First-principles data

Within optB86b-vdW, orthorhombic BiBr₂F (Cmcm, No. 63) is found to have a V/N of 28.0 Å^3/atom.
Within r2SCAN+rVV10, LuZrReZn (P4mm) is found to have a V/N of 18.9 Å^3/atom.